Computed values

PBEsol predicts that In2HfBr2I4 (C2/m) (-1.5% biaxial strain in the (100) plane) (remark: doubtful) has an electron effective mass of 0.85 m₀.

LDA gives the magnesium zinc cadmium selenide Mg$_4$ZnCdSe$_6$ (C2) a computed E$_g$ (direct) of 0.409 eV.

HSE06 gives the Fe-Ga-Al compound Fe$_6$GaAl (P4/mmm) (remark: doubtful: it relaxed to a cell whose proportions differ from the given one's by over 8%) a ΔE$_f$ of -0.15 eV/atom.

PBEsol gives the Cr-Ni-Sn compound CrNi$_6$Sn (P4/mmm) (ε_[001] = +1%, uniaxial) an average lateral strain of -0.348 %.

PBEsol+DMFT predicts that Co4ZnSi3 (R3) has a largest long-lived d-shell local moment in the paramagnetic state of 0.249 μ_B, a largest unscreened (instantaneous) d-shell local moment of 1.342 μ_B and a mass enhancement m*/m of 1.447.

r²SCAN+D3(BJ) predicts that C$_{14}$F$_8$S$_2$ (P2$_1$/c) has an electron effective mass of 4.37 m₀.

PET-OMat-S (machine-learned potential) predicts that Na2MgSnCl6 (R3) has a minimum optical phonon frequency ω$_{min}$ at the Γ point (imaginary modes negative) of 70.07 cm-1.

HSE06+D3 predicts that SeO$_2$Cl$_2$ (Fdd2) (remark: doubtful: it relaxed to a cell whose proportions differ from the given one's by over 8%) has a computed E$_g$ (direct) of 4.376 eV and a hole effective mass m$_h$* harmonically averaged over directions of 4.413 m₀.